NbWS3Se in Pm by rev-vdW-DF2 => density of states within about 0.2 eV of the Fermi energy 0.444 states/eV per atom
LaTi2Ga4 in I4/mmm, (100) surface, 6.8 Å film by r2SCAN => E_vac − EF 4.32 eV
CsCrP2S7 in C2, no. 5, nitrogen-on-sulfur substitution (site 4 of 4), 1-in-28 replacement by r2SCAN (remark: doubtful: two programs disagree under PBEsol) => largest on-site spin moment 2.846 Bohr magnetons
La4CSe3 in P2/c, (010) surface, 8.4 Å film by HSE06 => E_vac − EF 2.60 eV